Simulation summary

O vacancy with added F near the interface of SiO2 on Si0.5Ge0.5(001) strained to Si, located in Si0.5Ge0.5, interface 1 at a distance of 0.3 Å | DFT-r2SCAN (remark: one site in one model; not checked against measurements) | E_bind(F) referenced to F interstitial 8.4 Å deep in Si0.5Ge0.5, E_F at valence-band maximum of Si0.5Ge0.5, positive for binding 1.80 eV | ΔE_b (positive if bound) with respect to F_i 8.4 Å deep in the Si0.5Ge0.5, E_F at midgap(Si0.5Ge0.5) 1.71 eV | binding energy of F (positive for bound) referenced to the F interstitial 8.4 Å deep in Si0.5Ge0.5, E_F at the conduction-band minimum of Si0.5Ge0.5 1.71 eV